Within PET-OMat-S (machine-learned potential), a neutral gold-on-copper antisite (Au_{Cu}) in AuCu I (Au-rich environment, 32 atoms per supercell) is found to have a formation energy of 0.2 eV. A neutral Au vacancy (3-fold site) in Au2PbP2 (Cmcm) (30-atom cell, from the pure elements) was studied in PET-MAD-S 1.6 (machine-learned potential), where its formation energy equals 0.5 eV.